DFT results

As2BRb3 [C2/c, no. 15], +5.4% shear, axes [001] and [010] by DFT (LDA) => calculated Eg (direct) 1.635 eV
Mg2NiPd [Fm-3m] by hybrid DFT (HSE06) => calculated E_gap 0.00 eV
InO6Pb2Ta [P4/mmm, no. 123] by DFT (PBEsol) (remark: without LO-TO splitting) => highest Γ-point phonon frequency 766 cm-1
La3Tl3S3TeSe2 [Cm] by DFT (r2SCAN) (remark: without LO-TO splitting) => highest Γ-point phonon frequency 223 cm-1
HfLiPtTl [F-43m, no. 216] by MACE-MPA-0 (machine-learned potential) => ΔHf -0.53 eV/atom
ScAgCuSi [F-43m] by DFT (PBEsol) => DOS within ~0.2 eV of EF 0.299 states/eV per atom, average Fermi velocity 7.648 10⁵ m/s, Drude ħω_p (rms average over x, y and z) 5.581 eV, (ρλ)_avg over directions 12.42 10⁻¹⁶ Ω m²
Hf3S2Se3Te [P3m1, no. 156] by DFT (r2SCAN) => DOS within ~0.2 eV of EF 0.167 states/eV per atom
CdCo2P2 [I4/mmm, no. 139], +0.75% equibiaxial strain in (100) by DFT (r2SCAN) => c 8.895 Å, ρ 7.295 g/cm^3, mean nearest-neighbor separation 2.362 Å, minimum distance from P to its nearest neighbors 2.220 Å, longest P–neighbour distance in the first coordination sphere 2.240 Å, strain along the (100) plane normal -0.718 %
AgAl4Cu3Mg4 [P2/m, no. 10] by EAM (force field) => polycrystalline transverse sound velocity 2.545 km/s, Debye temperature from elastic constants 329.7 K
pyroxene-type BiGaO3, +1.2% uniaxial strain parallel to [001] by DFT (r2SCAN) => cell volume per atom 14.0 Å³ per atom
ThIn2F6 [P-62m] by DFT (PBEsol) => directional harmonic mean hole mass ⟨1/mh*⟩⁻¹ 1.160 m₀, ω_max(Γ) of the simulation cell 436.0 cm-1
Cd3Hg2Se7Zn2 [R3m, no. 160] by Stillinger-Weber (force field) => Voigt–Reuss–Hill shear modulus 25.93 GPa, Hill-averaged Young's modulus 67.50 GPa, elastic modulus C11 100.2 GPa, elastic modulus C12 40.77 GPa, elastic modulus C13 34.58 GPa, elastic modulus C33 91.30 GPa
CdGa2Zr [P4/mmm, no. 123], at 1.5 GPa by DFT (r2SCAN) => calculated E_gap 0.00 eV
Co4HfPt [F-43m, no. 216] by DFT (r2SCAN) => cell volume per atom 12.9 Å³ per atom
Zn3PCl2I [Pm] by GLLB-SC => directional harmonic mean hole mass ⟨1/mh*⟩⁻¹ 0.436 m₀
GeSe2 [P3_121, no. 152] by DFT (r2SCAN) => cell volume per atom 27.4 Å³ per atom
BaCaPd4Zn4 [Cmmm, no. 65] by HSEsol => cell volume per atom 19.6 Å³ per atom
Zr2CAs [P63/mmc] by BEEF-vdW => cell volume per atom 16.6 Å³ per atom
Al3MnRh2 [P4/mmm, no. 123], +3% biaxial (110) strain at constant perpendicular cell length by hybrid DFT (HSE06) => DOS within ~0.2 eV of EF 0.301 states/eV per atom
MgPd2Pt [P4/mmm, no. 123], +1% equibiaxial strain in (001) by PET-OMat-S (machine-learned potential) => E_strain 0.821 meV per atom, mean biaxial stress (tension positive) 0.744 GPa
AsGa4PSb2 [R3m, no. 160], at 1.5 GPa by DFT (r2SCAN) => cell volume per atom 24.5 Å³ per atom
O4ScTa [Pnc2, no. 30] by MACE-MPA-0+D3(BJ) (machine-learned potential) => bulk elastic modulus 166 GPa
HgSc2Se4 [P-42m] by DFT (LDA) (remark: doubtful) => relative permittivity εr (electronic contribution, averaged over directions) 8.162, n_avg (long-wavelength limit, mean over directions) 2.857
CuGeInS4 [I-4, no. 82], +2% equibiaxial strain in (100) by DD-RSH-CAM => calculated Eg (direct) 2.825 eV